{"compound": "cesium hexafluoroantimonate (11-20)", "space_group": "No. 148", "system": "8.2-Å-thick slab", "method": "DFT (PBE)", "calculated minimum direct band gap [eV]": 5.133}
{"compound": "Sr2F3Cl (11-20)", "space_group": "No. 160", "system": "8.3-Å-thick slab", "method": "PBE0@PBE", "calculated minimum direct band gap [eV]": 7.144}
{"compound": "Sn2S3Se", "space_group": "No. 8", "method": "PBE0@PBE", "calculated minimum direct band gap [eV]": 2.600}
{"compound": "AlBN2", "system": "(11-20) surface slab, thickness ≈ 7 Å, indexed as {110} in the underlying cubic cell, Sc substituted for the outermost Al", "method": "DFT (LDA)", "calculated minimum direct band gap [eV]": 1.851}